Simulation summary

Crystal, System, Theory, Remark, Result
tetragonal PbTiO3(001) film (space group P4mm) between two short-circuited SrO-terminated SrRuO3(001) electrodes, "17 cation planes thick, ending in TiO2, at -2% biaxial strain, cubic perovskite SrRuO3 strained to fit the film, abrupt single-domain model, at the interface that the polarization points toward", r²SCAN+rVV10, not checked against measurements, "out-of-plane separation Δz between the film's outermost cations and the electrode's terminating plane 1.95 Å; interface-plane rumpling on the electrode side 0.29 Å; net charge of the nearer electrode half by Bader partitioning, normalised to interface area -0.15 e/nm²; average Bader charge of the film's outermost O atoms -1.28 e; z(outermost O) − z(outermost cations) in the film (z pointing outward) -0.24 Å"
a shorted capacitor of wurtzite AlN (0001) between Ni-ended NiSi2(001) electrodes, "8 cation planes thick, fluorite-type NiSi2 strained to fit the film, abrupt single-domain model, at the interface that the polarization points away from", r²SCAN+rVV10, not checked against measurements; an electrode reconstructed, "out-of-plane separation Δz between the film's outermost cations and the electrode's terminating plane 2.47 Å; interface-plane rumpling on the electrode side 0.15 Å; net charge of the nearer electrode half by Bader partitioning, normalised to interface area 4.34 e/nm²; average Bader charge of the film's outermost N atoms -2.25 e; z(outermost N) − z(outermost cations) in the film (z pointing outward) 0.59 Å"
shorted metal-ferroelectric-metal structure of Pca2_1 Hf0.5Zr0.5O2(001) with W(111) as top and bottom electrodes, "8 cation planes thick, ordered alloy, bcc W strained to fit the film, abrupt single-domain model, polarization counted from cubic fluorite, at the interface that the polarization points toward", r²SCAN+rVV10, not checked against measurements; the electrode is strained by up to 6.7%; the film reconstructed here, "out-of-plane separation Δz between the film's outermost cations and the electrode's terminating plane 2.17 Å; interface-plane rumpling on the electrode side 0.31 Å; net charge of the nearer electrode half by Bader partitioning, normalised to interface area -0.67 e/nm²; average Bader charge of the film's outermost O atoms -1.28 e; z(outermost O) − z(outermost cations) in the film (z pointing outward) 0.83 Å"
slab of Pca2_1 Hf0.5Zr0.5O2(001) in contact on both sides with the Si face of short-circuited CoSi2(001) electrodes, "8 cation planes thick, ordered alloy, fluorite-type CoSi2 strained to fit the film, abrupt single-domain model, polarization counted from cubic fluorite, with 1 O removed for each outermost cation at its top interface, polarized away from the top interface, at the interface that the polarization points toward", r²SCAN+rVV10, not checked against measurements; the electrode is strained by up to 5.1%, "out-of-plane separation Δz between the film's outermost cations and the electrode's terminating plane 2.31 Å; interface-plane rumpling on the electrode side 0.07 Å; net charge of the nearer electrode half by Bader partitioning, normalised to interface area 1.62 e/nm²; average Bader charge of the film's outermost O atoms -1.49 e; z(outermost O) − z(outermost cations) in the film (z pointing outward) 0.61 Å"
shorted metal-ferroelectric-metal structure of Pca2_1 HfO2(001) with Ir(111) as top and bottom electrodes, "8 cation planes thick, fcc Ir strained to fit the film, abrupt single-domain model, polarization counted from cubic fluorite, at the interface that the polarization points away from", r²SCAN+rVV10, not checked against measurements; the electrode is strained by up to 6.4%, "out-of-plane separation Δz between the film's outermost cations and the electrode's terminating plane 3.16 Å; interface-plane rumpling on the electrode side 0.00 Å; net charge of the nearer electrode half by Bader partitioning, normalised to interface area 1.19 e/nm²; average Bader charge of the film's outermost O atoms -1.13 e; z(outermost O) − z(outermost cations) in the film (z pointing outward) 1.18 Å"
t-PbTiO3(001) (space group P4mm) between Ru-terminated RuAl(001) electrodes in short circuit, "17 cation planes thick, ending in TiO2, CsCl-type RuAl strained to fit the film, abrupt single-domain model, at the interface that the polarization points away from", r²SCAN+rVV10, not checked against measurements; the electrode is strained by up to 8.0%, "out-of-plane separation Δz between the film's outermost cations and the electrode's terminating plane 2.32 Å; interface-plane rumpling on the electrode side 0.00 Å; net charge of the nearer electrode half by Bader partitioning, normalised to interface area 2.57 e/nm²; average Bader charge of the film's outermost O atoms -1.14 e; z(outermost O) − z(outermost cations) in the film (z pointing outward) 0.29 Å"
(0001)-oriented wurtzite Al0.67Sc0.33N between shorted (001)-oriented aluminum electrodes, "8 cation planes thick, ordered alloy with zigzag chains of the rarer cation, fcc Al strained to fit the film, abrupt single-domain model, at the interface that the polarization points toward", r²SCAN+rVV10, not checked against measurements; an electrode reconstructed, "out-of-plane separation Δz between the film's outermost cations and the electrode's terminating plane 2.67 Å; interface-plane rumpling on the electrode side 0.25 Å; net charge of the nearer electrode half by Bader partitioning, normalised to interface area -2.75 e/nm²; average Bader charge of the film's outermost N atoms -2.23 e; z(outermost N) − z(outermost cations) in the film (z pointing outward) -0.51 Å"
polar o-phase (Pca21) Hf0.5Zr0.5O2(001) capacitor with SrO-terminated SrVO3(001) top and bottom electrodes shorted together, "8 cation planes thick, ordered alloy, cubic perovskite SrVO3 strained to fit the film, abrupt single-domain model, polarization counted from cubic fluorite, at the interface that the polarization points away from", r²SCAN+rVV10, not checked against measurements; the electrode is strained by up to 6.8%, "out-of-plane separation Δz between the film's outermost cations and the electrode's terminating plane 3.18 Å; interface-plane rumpling on the electrode side 0.30 Å; net charge of the nearer electrode half by Bader partitioning, normalised to interface area 2.49 e/nm²; average Bader charge of the film's outermost O atoms -1.33 e; z(outermost O) − z(outermost cations) in the film (z pointing outward) 1.23 Å"
WZ AlN(0001) between (0001)-oriented rhenium plates with no voltage across them, "8 cation planes thick, hcp Re strained to fit the film, abrupt single-domain model, at the interface that the polarization points away from", r²SCAN+rVV10, not checked against measurements, "out-of-plane separation Δz between the film's outermost cations and the electrode's terminating plane 2.67 Å; interface-plane rumpling on the electrode side 0.36 Å; net charge of the nearer electrode half by Bader partitioning, normalised to interface area 3.50 e/nm²; average Bader charge of the film's outermost N atoms -2.12 e; z(outermost N) − z(outermost cations) in the film (z pointing outward) 0.65 Å"
WZ GaN(0001) between (0001)-oriented ruthenium plates with no voltage across them, "8 cation planes thick, hcp Ru strained to fit the film, abrupt single-domain model, at the interface that the polarization points away from", r²SCAN+rVV10, not checked against measurements, "out-of-plane separation Δz between the film's outermost cations and the electrode's terminating plane 2.69 Å; interface-plane rumpling on the electrode side 0.09 Å; net charge of the nearer electrode half by Bader partitioning, normalised to interface area 3.15 e/nm²; average Bader charge of the film's outermost N atoms -1.47 e; z(outermost N) − z(outermost cations) in the film (z pointing outward) 0.66 Å"
tetragonal BaTiO3(001) film (space group P4mm) between two short-circuited SrO-terminated SrRuO3(001) electrodes, "17 cation planes thick, ending in TiO2, at -2% biaxial strain, cubic perovskite SrRuO3 strained to fit the film, abrupt single-domain model, at the interface that the polarization points away from", r²SCAN+rVV10, not checked against measurements, "out-of-plane separation Δz between the film's outermost cations and the electrode's terminating plane 2.01 Å; interface-plane rumpling on the electrode side 0.12 Å; net charge of the nearer electrode half by Bader partitioning, normalised to interface area 1.83 e/nm²; average Bader charge of the film's outermost O atoms -1.30 e; z(outermost O) − z(outermost cations) in the film (z pointing outward) 0.14 Å"
a shorted capacitor of wurtzite GaN (0001) between N-ended HfN(111) electrodes, "8 cation planes thick, rock-salt HfN strained to fit the film, abrupt single-domain model, at the interface that the polarization points toward", r²SCAN+rVV10, not checked against measurements; an electrode reconstructed, "out-of-plane separation Δz between the film's outermost cations and the electrode's terminating plane 1.93 Å; interface-plane rumpling on the electrode side 0.00 Å; net charge of the nearer electrode half by Bader partitioning, normalised to interface area -4.42 e/nm²; average Bader charge of the film's outermost N atoms -1.61 e; z(outermost N) − z(outermost cations) in the film (z pointing outward) -0.64 Å"